Simulation summary

According to vdW-DF3-opt2, a neutral Ge-on-Ir antisite in IrGeSe (P-1) (36-atom cell, from the pure elements) (remark: doubtful: it includes the strain energy of another functional's geometry) has a defect formation enthalpy ΔHf of 2.53 eV. According to r2SCAN+rVV10, a neutral Pb vacancy (site 1 of 4) in Pb7S2Se5 (C2/m) (42-atom cell, from the pure elements) has a defect formation enthalpy ΔHf of 2.47 eV.